DFT results

HfZrCdAg [No. 99]
functional: GAM
volume: 21.8 Å³/atom